First-principles data

Calculations on Ca2Ni4InSi3 [P-4m2] with r2SCAN meta-GGA yield an average QTAIM atomic volume of Ca of 12.8 Å3, an average QTAIM atomic volume of Ni of 16.0 Å3, an average QTAIM atomic volume of In of 18.8 Å3 and an average QTAIM atomic volume of Si of 17.5 Å3.